Calculated properties

r2SCAN shifted to the HSE06 gap predicts that tetragonal K2CaCeF8 [#119] has a refractive index at long wavelengths of 1.54, an electronic permittivity of 2.36, a refractive index at 589 nm of 1.56, a birefringence at long wavelengths of 0.005, a birefringence at 589 nm of 0.006 and a Abbe number of 35.
r2SCAN+rVV10 predicts that C14H18N2O4S [P-1] has a hole mass (at 13° from the normal to the bc plane) of 8.8 m_e, a hole mass (at 13° from b) of 14 m_e and a hole mass (at 7° from the normal to the ab plane) of 49 m_e.
r²SCAN gives orthorhombic CrIrP [#62] a states at the Fermi level per eV per atom of its element (Cr 3d) of 0.071, a states at the Fermi level per eV per atom of its element (Ir 5d) of 0.055 and a states at the Fermi level per eV per atom of its element (P 3p) of 0.027.
r2SCAN+rVV10 gives triclinic C14H20O2 [#2] a nearest neighbours (H–O) of 1.02 Å, a nearest neighbours (C–H) of 1.08 Å, a nearest neighbours (C–O) of 1.24 Å and a nearest neighbours (C–C) of 1.38 Å.
r²SCAN predicts that recoil-free γ-ray resonance absorption by antimony-121 in hexagonal Sc5Sb [#189] has a field gradient's asymmetry (Sb) of 0.00.
r²SCAN gives Na2PbHgF8 [P2/m] a calculated least direct gap with spin-orbit coupling of 3.06 eV.
r2SCAN+rVV10 predicts that monoclinic RbPbYO3 [#11] has an electrons per atom (filled shells, Y 4d) of 1.2, a band centre from the valence band top (filled shells, Y 4d) of -2.10 eV, an electrons per atom (filled shells, O 2p) of 5.0 and a band centre from the valence band top (filled shells, O 2p) of -1.62 eV.
r2SCAN+rVV10 gives tetragonal In3SbTe2 [#139] a volume of 29 Å³/atom.